First-principles data

GaIrRhLa2 [P4/nmm, no. 129] by DFT-r2SCAN -> formation energy -0.81 eV per atom
NpSbTe4 [C2/m, no. 12] by r2SCAN+rVV10 -> formation energy -0.47 eV per atom
GaZnNi14 [Amm2, no. 38] by DFT-r2SCAN -> formation energy -0.05 eV per atom
AuSn2Sb2 [Pbam] by r2SCAN+rVV10 -> formation energy 0.06 eV per atom
MoZrB3 [Cmcm, no. 63] by DFT-r2SCAN -> formation energy -0.78 eV per atom
RhCo2FeN [P4/mmm, no. 123] by DFT-r2SCAN -> formation energy -0.05 eV per atom
AlCu6Ba12 [Im-3, no. 204] by DFT-r2SCAN -> formation energy 0.01 eV per atom
Nb8Hf [C2/m, no. 12] by DFT-r2SCAN -> formation energy 0.02 eV per atom
CuSrRaO3 [C2/m, no. 12] by DFT-r2SCAN -> formation energy -2.15 eV per atom
Al2Ni9Zr [P4/mmm, no. 123] by DFT-r2SCAN -> formation energy -0.42 eV per atom
C5H8AgBrN2 [C2/c, no. 15] by r2SCAN+rVV10 -> formation energy -0.13 eV per atom
C5H7N3O2S [P21/c] by r2SCAN+rVV10 -> formation energy -0.30 eV per atom
ScP5 [P21/m] by DFT-r2SCAN -> formation energy -0.53 eV per atom
Ti2Pt2In [P42/mnm] by DFT-r2SCAN -> formation energy -0.87 eV per atom
SnAu8Cu2 [Cmmm, no. 65] by DFT-r2SCAN -> formation energy 0.02 eV per atom
OsSrO3 [C2/m, no. 12] by DFT-r2SCAN -> formation energy -2.00 eV per atom
CoFe [Cmmm, no. 65] by DFT-r2SCAN -> formation energy -0.15 eV per atom
AlIn2Ca8 [Immm, no. 71] by DFT-r2SCAN -> formation energy -0.30 eV per atom
Hf2Ga3Al [Cmmm] by DFT-r2SCAN -> formation energy -0.48 eV per atom
ThH2Po [Pmmn] by DFT-r2SCAN -> formation energy -0.86 eV per atom
CoCd2O4 [P21/c, no. 14] by r2SCAN+U -> formation energy -1.12 eV per atom
Ga2CoIO8 [Cmmm, no. 65] by DFT-r2SCAN -> formation energy -1.19 eV per atom
V2LiKO6 [C2/c, no. 15] by DFT-r2SCAN -> formation energy -2.53 eV per atom
Sn4Co [Fdd2, no. 43] by DFT-r2SCAN -> formation energy 0.17 eV per atom